Computed values

WC gives TaNbCo6Al4 intermetallic [I4/mmm, No. 139] a density of states within about 0.4 eV of the Fermi level of 0.587 states/eV per atom.
DFT-LDA gives the barium calcium niobium oxide Ba2CaNbO6 [C2/m, No. 12] (remark: doubtful: it includes the strain energy of another functional's geometry) a formation energy of -3.08 eV/atom.
HISS gives CsK3H4 [I4/mmm] a computed band gap of 3.95 eV.
LDA (VWN) gives Ca3Ag intermetallic [P-6m2, No. 187] (on the lattice of Ca3Mg) a computed band gap of 0.00 eV.